| compound | symmetry | functional | result |
|---|---|---|---|
| Ba7IrB6O18 | R-3 | DFT (r2SCAN) | site moments (Ir) 0.48 μB |
| La8MgCo2 | C2/m | DFT (r2SCAN) | site moments (Co) 0.17 μB |
| Ga2Ir2CoMnV2 | P-4m2 | DFT (r2SCAN) | site moments (V) 0.90 μB; site moments (Mn) -3.19 μB; site moments (Co) 1.63 μB |
| PuGeOSe2 | P21/m | DFT (r2SCAN) | site moments (Pu) 4.01 μB; site moments (O) -0.05 μB |
| GaAuBa4 | C2/c | DFT (r2SCAN) | site moments (Au) -0.05 μB; site moments (Ga) 0.04 μB |
| Ni4Co | I4/m | DFT (r2SCAN) | site moments (Co) 2.01 μB; site moments (Ni) 0.79 μB |
| Co2PdPt3 | P4/mmm | DFT (r2SCAN) | site moments (Co) 2.24 μB; site moments (Pd) 0.24 μB |
| CuPd4 | I4/mmm | DFT (r2SCAN) | site moments (Cu) 0.05 μB |